Simulation summary

Calculations on a LaMoAsO(102) slab [P4/nmm] (outermost layer MoO, subsurface As) with DFT (r2SCAN) yield an electron work function of 3.2 eV.
With DFT (r2SCAN), we obtain for a Cu3Al(101) slab [I4/mmm] (outermost layer a half layer of Cu, subsurface Cu and Al) an electron work function of 4.3 eV.
Calculations on the (101) surface of BaAl4 [I4/mmm] (ending in half a plane of Ba over Al) with DFT (r2SCAN) yield an electron work function of 2.4 eV.
Calculations on a K2NdP2S7(001) slab [P21/c] (outermost layer KS, subsurface P) with r2SCAN+rVV10 yield an electron work function of 4.3 eV.
With DFT (r2SCAN), we obtain for the (0001) surface of Hf8C4N [R-3m] (ending in N over 4 Hf) an electron work function of 4.7 eV.
With DFT (r2SCAN), we obtain for a La3Ni2B2N3(101) slab [I4/mmm] (outermost layer a half layer of N, subsurface La and Ni) an electron work function of 2.6 eV.
With DFT (r2SCAN), we obtain for a 51R-SiC(01-12) slab (outermost layer a half layer of Si2C2, subsurface SiC (out of Si3C3), Si4C4 (out of Si5C5), Si3C2 (out of Si3C3) and Si2C2) an electron work function of 4.8 eV. In experiments on SiC (4H, P63mc), the work function is 4.5 eV.
Calculations on an Y2RhB10(010) slab [Pbam] (outermost layer 2 B, subsurface Y) with DFT (r2SCAN) yield an electron work function of 3.9 eV.